Computed values

We ran GGA-PBE on PtPdSi₂(110) [Pmc2₁, #26] (9.2 Å film) and found that its vacuum work function is 4.82 eV. When In₂GaP₃ [P3m1, #156] is calculated with MACE-MPA-0 (machine-learned potential), the atomic volume is 24.8 Å^3/atom. When Hf₂Ti₂NbN₅ [Imm2, #44] is calculated with r²SCAN, the unit cell dimension a is 3.106 Å, the unit-cell parameter b is 4.407 Å, the lattice parameter c is 15.58 Å, the ρ is 9.585 g cm⁻³, the ⟨dNN⟩ is 2.178 Å and the N–neighbour distance averaged over the 6 closest atoms is 2.202 Å. When a two-dimensional crystal of ordered W₀.₅Mo₀.₅O₂ is calculated with GGA-PBEsol, the unit cell dimension a is 2.808 Å, the unit-cell parameter b is 4.863 Å, the ⟨dNN⟩ is 2.025 Å, the distance between the outermost atomic planes is 2.451 Å and the Mo–neighbour distance averaged over the 6 closest atoms is 2.038 Å. We ran r²SCAN on ordered Hf₁.₅Zr₀.₅Mo₀.₅W₀.₅N₃ [R3, #146] and found that its density of electronic states g(E) within roughly 0.4 eV on either side of the Fermi level is 0.390 states/eV per atom and its E_mix (ref. Hf₃ZrMo₂N₆ and Hf₃ZrW₂N₆, both R3) is -0.440 meV/atom. When Hf₂Ti₂NbC₂N₃ [Imm2, #44] is calculated with DFT-LDA (remark: doubtful: it includes the strain energy of another functional's geometry), the E_mix (ref. Hf₂Ti₂NbN₅ and Hf₂Ti₂NbC₅, both Imm2) is -51.14 meV/atom. We ran DFT-LDA on pseudobrookite-type magnesium dititanate(001) (15.2 Å film) (remark: doubtful: it includes the strain energy of another functional's geometry) and found that its E_surf is 1.59 J m-2. When Na3SbO4 [P2/c] is calculated with GGA-PBE, the static relative permittivity is 12.0.